r2SCAN-D4//ωB97X-D3(BJ) run on gas-phase electron-impact dissociative ionization e + SiClI2 → SiI2⁺ + Cl + 2e (remark: not checked against measurements) finished: thermochemical threshold at 0 K = 11.66 eV
r2SCAN run on near-interfacial V_O in an amorphous Al2O3/InGa3Zn2O8 bilayer, both layers amorphous, a-InGa3Zn2O8 side, 3.9 Å from interface 2, local coordination 2 Ga + 1 Zn (remark: one site in one model; the glass itself may hold the carrier; a lower structure may be missing; the same calculation in HSE06 missed its lab check) finished: thermodynamic transition level ε(+2/0) relative to the valence band maximum of amorphous InGa3Zn2O8 = 1.63 eV